Computed values

AuAsTeO$_6$ (P$\bar{3}$1c) by DFT-r2SCAN -> Fermi-level DOS projected onto Au 5d orbitals (per eV per Au atom) 0.48, Fermi-level DOS projected onto As 4s orbitals (per eV per As atom) 0.003, Fermi-level DOS projected onto As 4p orbitals (per eV per As atom) 0.001, Fermi-level DOS projected onto Te 5s orbitals (per eV per Te atom) 0.004, Fermi-level DOS projected onto Te 5p orbitals (per eV per Te atom) 0.001, Fermi-level DOS projected onto O 2p orbitals (per eV per O atom) 0.029